{"formula": "the gas-phase reaction Ti(vinyl)(NMe2)3 → Ti(NMe2)3 + vinyl", "xc": "a collision-limit estimate on CCSD(T)//PBE0-D3(BJ)", "remark": "not checked against measurements", "log10 of an upper bound on the high-pressure rate constant in s⁻¹ at 200 °C": -16.9, "log10 of an upper bound on the high-pressure rate constant in s⁻¹ at 300 °C": -10.7, "log10 of an upper bound on the high-pressure rate constant in s⁻¹ at 400 °C": -6.3}
{"formula": "gas-phase reaction SiMe3(SMe) → SiMe3 + SMe", "xc": "a collision-limit estimate on ωB97M-V//PBE0-D3(BJ)", "remark": "not checked against measurements", "log10 of an upper bound on the high-pressure rate constant in s⁻¹ at 200 °C": -23.5, "log10 of an upper bound on the high-pressure rate constant in s⁻¹ at 300 °C": -16.2, "log10 of an upper bound on the high-pressure rate constant in s⁻¹ at 400 °C": -11.0}
{"formula": "gas-phase reaction InCl3 → InCl2 + Cl", "xc": "a collision-limit estimate on ωB97M-V//PBE0-D3(BJ)", "remark": "not checked against measurements", "log10 of an upper bound on the high-pressure rate constant in s⁻¹ at 200 °C": -22.7, "log10 of an upper bound on the high-pressure rate constant in s⁻¹ at 300 °C": -15.7, "log10 of an upper bound on the high-pressure rate constant in s⁻¹ at 400 °C": -10.8}
{"formula": "gas-phase reaction CoF3 → CoF2 + F", "xc": "a collision-limit estimate on r2SCAN-D4//PBE0-D3(BJ)", "remark": "not checked against measurements; the program warned about an electronic state", "log10 of an upper bound on the high-pressure rate constant in s⁻¹ at 200 °C": -22.2, "log10 of an upper bound on the high-pressure rate constant in s⁻¹ at 300 °C": -15.5, "log10 of an upper bound on the high-pressure rate constant in s⁻¹ at 400 °C": -10.8}